According to r²SCAN+U shifted to the HSE06 gap, K6Co2O7 [P21/c] has a refractive index nb at 589 nm of 1.88, an index of refraction at 18° to the a-axis for a wavelength of 589 nm of 1.89 and a refractive index at 589 nm at 52° to the c axis of 1.91.